DFT results

Ag(001) on Y2Si2O7(110) (thortveitite structure) by r²SCAN+rVV10 with HSE06 band edges -> n-type Schottky barrier 2.49 eV